We ran PBEsol on orthorhombic Hf$_2$NbAlC$_4$ in Pmmm, orthorhombic (remark: without LO-TO splitting) and found that its top zone-centre optical mode is 715 cm^-1.